Calculations on Ag2Au7Ga2 (Immm) with r2SCAN meta-GGA yield a bulk elastic modulus of 122 GPa.

Calculations on SnAu2Pd8 (No. 12) with r2SCAN meta-GGA yield a bulk elastic modulus of 173 GPa.

Calculations on CaSrSi (No. 129) with r2SCAN meta-GGA yield a bulk elastic modulus of 34 GPa.

Calculations on C12H10Br2N2Zn (No. 2) with r2SCAN+rVV10 yield a bulk elastic modulus of 12 GPa.

With r2SCAN meta-GGA, we obtain for Al2Fe8Si (No. 12) a bulk elastic modulus of 149 GPa.

Calculations on Nb5Si2Sb (No. 140) with r2SCAN meta-GGA yield a bulk elastic modulus of 188 GPa.

With r2SCAN meta-GGA, we obtain for AlLa2Si2 (No. 127) a bulk elastic modulus of 67 GPa.

Calculations on CuTi4N2 (No. 63) with r2SCAN meta-GGA yield a bulk elastic modulus of 205 GPa.

With r2SCAN meta-GGA, we obtain for Al2GaCu9 (No. 123) a bulk elastic modulus of 150 GPa.

With r2SCAN meta-GGA, we obtain for Ag4PdSc5 (No. 123) a bulk elastic modulus of 94 GPa.

Calculations on Ti10GeSb6 (No. 162) with r2SCAN meta-GGA yield a bulk elastic modulus of 123 GPa.

Calculations on Cd5Te4Se (No. 156) with r2SCAN+rVV10 yield a bulk elastic modulus of 44 GPa.